First-principles data

- Hf4Fe intermetallic in I4/m, (100) surface, 11.5 Å thick layer: r²SCAN+rVV10 (remark: doubtful: it includes the strain energy of another functional's geometry) surface energy σ 2.4 J/m²
- Sn2SbSe4 in Fdd2, (100) surface, 3.5 Å film: rMS-RPBEl (remark: doubtful) E_vac − EF 5.0 eV
- IrPdCuGa in F-43m, (110) surface, 8.4 Å film: HSE E_vac − EF 5.0 eV
- Y2Pt2In3 intermetallic in C2/m, neutral In-on-Pt antisite, 28 atoms per supercell: r²SCAN DOS within ~0.4 eV of EF 0.523 states/eV per atom
- TaNb3Ir5 intermetallic in Imm2: GGA-PBEsol average volume per atom 16 Å³/atom
- (001) V4SbSe8 surface in F-43m, 15.3 Å thick layer: r²SCAN surface energy σ 0.2 J/m²
- Ti4In intermetallic in Immm: GGA-PBEsol (remark: without LO-TO splitting) top zone-centre optical mode 263 cm⁻¹
- indium gallium selenide (InGaSe3) in P2_1/m: HSE06+D3(BJ) theoretical energy band gap 1.2 eV
- hafnium tantalum niobium carbide (Hf3TaNb3C7) in Cm, neutral C vacancy defect (site 7 of 7), 42 atoms per supercell: HSE DOS within ~0.4 eV of EF 0.215 states/eV per atom
- lithium copper silicide (LiCu2Si) in Fm-3m: r²SCAN DOS within ~0.2 eV of EF 0.214 states/eV per atom, average electron speed at the Fermi level 11.05 10⁵ m/s
- Sc5AuAl4 intermetallic in P4/mmm, (110) surface, 4.8 Å thick layer: r²SCAN surface energy σ 1.3 J/m²
- CdTiTeO6 in P312: OFR2 (remark: doubtful: it includes the strain energy of another functional's geometry) formation energy from the elements -1.8 eV/atom
- MgCd3Zn2Te2Se4 in Cm: MACE-MPA-0 (machine-learned potential) bulk modulus B0 42 GPa
- TiAl3-type TaPd3: rev-vdW-DF2 DOS within ~0.4 eV of EF 0.405 states/eV per atom
- chalcopyrite copper gallium diselenide, Pt incorporated on the Cu sublattice, 25% Pt substitution: r²SCAN unit-cell edge length a 5.623 Å, length of lattice vector c 11.21 Å, mean dopant–neighbour distance over the 4 closest atoms 2.464 Å, relative variation of the volume per atom 1.506 %
- TiMnRhGe in F-43m: r²SCAN bulk modulus B0 223 GPa
- TiMo2S3Se3 in Cm, two-dimensional structure, 1L: r²SCAN+D3(BJ) (remark: doubtful) E_vac − E_CBM 5.7 eV
- ThTlTe2Br in P21/m, (010) surface, 4.4 Å film: r²SCAN+SOC (remark: doubtful: it includes the strain energy of another functional's geometry) surface energy σ 0.3 J/m²
- Y8CTe4Se3 in R-3m, neutral C-on-Se antisite, 32-atom cell: r²SCAN average outward relaxation of the first-neighbor shell around the defect -0.289 Å, maximum displacement of a host atom from its unrelaxed position 0.349 Å
- zirconium nickel silicide (Zr2NiSi2) in C2/m, Ge incorporated on the Si sublattice (4-fold site), on 1 of 12 sublattice sites: MACE-MPA-0 (machine-learned potential) substitution energy 0.4 eV
- Mg2Co3Ga intermetallic in P6_3/mmc, (10-10) surface, 4.2 Å thick layer: r²SCAN E_vac − EF 3.4 eV
- Ba2CdSe2F2 in P-4m2: mBEEF theoretical largest spacing between adjacent energy levels near the Fermi level 2.595 eV, theoretical energy separation between the highest filled and lowest empty states 2.595 eV
- Ti4CuPt3Al8 intermetallic in I4/mmm: GGA-PBEsol average volume per atom 15 Å³/atom
- zirconium nickel antimonide (ZrNi2Sb) in P6_3/mmc, Pd incorporated on the Ni sublattice, on 1 of 16 sublattice sites: r²SCAN+SOC DOS within ~0.4 eV of EF 0.589 states/eV per atom